Calculated properties

Q: What does PBEsol+D3(BJ) give for AgZn2InO4 (I-42m)?
A: The wavenumber of the lowest-lying optical phonon at the Brillouin zone centre (negative if imaginary) is 17.10 cm⁻¹.

Task: estimate the DFT-HSE06 result for kesterite Cu2ZnGeS4 (I-4) (+1% biaxial strain in the (100) plane).
Answer: wavenumber of the lowest-lying optical phonon at the Brillouin zone centre (negative if imaginary) 77.18 cm⁻¹